{"formula": "GaAlAsSb", "sg": "R3m", "case": "+1.5% shear strain between [11-20] and [0001]", "xc": "PBEsol0", "computed minimum direct band gap [eV]": 1.108, "strain energy Es [meV atom⁻¹]": 0.620, "shear stress [GPa]": 0.524}
{"formula": "CaSnO3", "sg": "R3c", "xc": "PBEsol", "remark": "without LO-TO splitting", "highest optical phonon frequency at Γ [1/cm]": 697}
{"formula": "ordered Cs0.5Rb0.5LiHgSe2", "sg": "Cmm2", "xc": "AM05", "volume [Å^3/atom]": 28.4}
{"formula": "Ga4S4TeSe", "sg": "Imm2", "xc": "LDA", "remark": "doubtful: it includes the strain energy of another functional's geometry", "formation energy [eV per atom]": -0.63}
{"formula": "Na2MgZrS4", "sg": "P2/m", "xc": "PBEsol", "remark": "doubtful", "average ε∞": 6.377, "isotropically averaged refractive index n(λ → ∞)": 2.525}
{"formula": "CaAg2Se2", "sg": "P-3m1", "xc": "PBEsol", "hole eff. mass (directional harmonic avg.) [m0]": 0.195, "GH [GPa]": 24.23, "aggregate Young's modulus Y (VRH) [GPa]": 64.16, "C11 [GPa]": 96.50, "C12 [GPa]": 48.01}
{"formula": "Nb6VZn", "sg": "I4/mmm", "xc": "PBEsol", "lowest ω_opt(Γ) (< 0 if imaginary) [1/cm]": 90.76}
{"formula": "TiNbMn4", "sg": "F-43m", "xc": "r2SCAN", "remark": "doubtful", "volume [Å^3/atom]": 13.4}
{"formula": "PtTe2", "sg": "P-3m1", "case": "-0.5% uniaxial strain along [11-20]", "xc": "r2SCAN-L", "near-Fermi-level density of states (DOS, window half-width ≈ 0.2 eV) [states/eV per atom]": 0.393, "average electron speed at the Fermi level [10⁵ m/s]": 4.732, "strain energy Es [meV atom⁻¹]": 0.181, "uniaxial tensile stress (negative in compression) [GPa]": -0.469}
{"formula": "monoclinic In2Ge2O7", "xc": "PBEsol", "computed band-gap energy [eV]": 1.99, "experiment": "band gap 4.43 eV"}
{"formula": "Al2ZnGeN4", "sg": "I-4", "xc": "r2SCAN+D3(BJ)-ATM", "volume [Å^3/atom]": 10.8}
{"formula": "ZrOTe", "sg": "P4/nmm", "xc": "PET-OMAD-S (machine-learned potential)", "C44 [GPa]": 8.43, "Poisson's ratio from the Hill-averaged bulk and shear moduli": 0.288}